Fe4Co (No. 166) by DFT (PBE) → ΔHf -0.03 eV/atom
HfZr2SiO8 (No. 38) by WC (remark: doubtful: it includes the strain energy of another functional's geometry) → ΔHf -3.23 eV/atom
CoZnOTe (No. 156) by DFT (PBEsol) → ΔHf -0.18 eV/atom
YAgOS (No. 160) by SevenNet-0 (machine-learned potential) → ΔHf -1.72 eV/atom
Mg2HfSiO6 (No. 146) by DFT (PBEsol) → ΔHf -2.96 eV/atom
Ti5NbC3N3 (No. 156) by DFT (PBE) → ΔHf -1.27 eV/atom
HfTaN2 (No. 59) by DFT (PBE) → ΔHf -1.39 eV/atom
InGaSbP (No. 160) by DFT (PBE) (remark: doubtful: it includes the strain energy of another functional's geometry) → ΔHf -0.10 eV/atom
MoNiSi (F-43m) by DFT (PBE) → ΔHf 0.02 eV/atom
HfSnS4 (No. 7) by DFT (PBE) → ΔHf -0.79 eV/atom
SbNbS4 (No. 187) by PBE+D3(BJ) → ΔHf -0.55 eV/atom
RbYCdN2 (No. 46) by DFT (PBEsol) → ΔHf -0.29 eV/atom